1. monoclinic ZrO2, Zr-site Nb paired with the O self-interstitial, charge -2, spin 1/2, about C1 symmetry, nucleus: Zr with 7 O at 2.05 to 2.38 Å, 3.42 Å from the atom with the most spin: PBEsol on HSE06 geometries (remark: not checked against measurements) quadrupole coupling eQVzz/h of ⁹¹Zr -31.3 MHz